DFT results

Within GGA-PBEsol, SnHg₂Sr₃Ge (space group C2/c, #15) is found to have a mean distance from Sn to its 2 nearest neighbours of 2.878 Å and a mean distance from Ge to its 2 nearest neighbours of 2.720 Å.